{"formula": "BaAuZnIn", "sg": "R3m", "xc": "PET-OMAD-S (machine-learned potential)", "elastic constant C44 [GPa]": 12.52, "Poisson's ratio (Hill average)": 0.349, "longitudinal speed of sound in a polycrystal [km/s]": 2.865, "transverse speed of sound in a polycrystal [km/s]": 1.380, "elastic Debye temperature [K]": 154.0}
{"formula": "Mg2PbGeSb4", "sg": "#82", "xc": "MACE-MPA-0 (machine-learned potential)", "elastic constant C44 [GPa]": 11.09, "Poisson's ratio (Hill average)": 0.400, "longitudinal speed of sound in a polycrystal [km/s]": 3.274, "transverse speed of sound in a polycrystal [km/s]": 1.334, "elastic Debye temperature [K]": 138.2}
{"formula": "AgGaI4", "sg": "I-4", "xc": "MACE-MPA-0 (machine-learned potential)", "elastic constant C44 [GPa]": 5.87, "Poisson's ratio (Hill average)": 0.242, "longitudinal speed of sound in a polycrystal [km/s]": 1.549, "transverse speed of sound in a polycrystal [km/s]": 0.904, "elastic Debye temperature [K]": 83.85}
{"formula": "MgPt2Zn2Ga2", "sg": "R-3m", "xc": "PET-MAD-S 1.6 (machine-learned potential)", "elastic constant C44 [GPa]": 18.88, "Poisson's ratio (Hill average)": 0.353, "longitudinal speed of sound in a polycrystal [km/s]": 3.856, "transverse speed of sound in a polycrystal [km/s]": 1.837, "elastic Debye temperature [K]": 244.6}
{"formula": "Mg2Y3Zn", "sg": "#164", "xc": "PET-OMAD-S (machine-learned potential)", "elastic constant C44 [GPa]": 20.43, "Poisson's ratio (Hill average)": 0.280, "longitudinal speed of sound in a polycrystal [km/s]": 4.274, "transverse speed of sound in a polycrystal [km/s]": 2.361, "elastic Debye temperature [K]": 268.6}
{"formula": "FeInF6", "sg": "#148", "xc": "MACE-MPA-0 (machine-learned potential)", "remark": "not the ground state", "elastic constant C44 [GPa]": 40.04, "Poisson's ratio (Hill average)": 0.031, "longitudinal speed of sound in a polycrystal [km/s]": 4.071, "transverse speed of sound in a polycrystal [km/s]": 2.833, "elastic Debye temperature [K]": 366.5}
{"formula": "HfZrRu2Sn2", "sg": "P-4m2", "xc": "PET-OMAD-S (machine-learned potential)", "elastic constant C44 [GPa]": 14.80, "Poisson's ratio (Hill average)": 0.415, "longitudinal speed of sound in a polycrystal [km/s]": 4.108, "transverse speed of sound in a polycrystal [km/s]": 1.562, "elastic Debye temperature [K]": 192.6}
{"formula": "BaCdIn3", "sg": "#119", "xc": "MACE-MPA-0 (machine-learned potential)", "elastic constant C44 [GPa]": 12.57, "Poisson's ratio (Hill average)": 0.322, "longitudinal speed of sound in a polycrystal [km/s]": 2.777, "transverse speed of sound in a polycrystal [km/s]": 1.423, "elastic Debye temperature [K]": 152.2}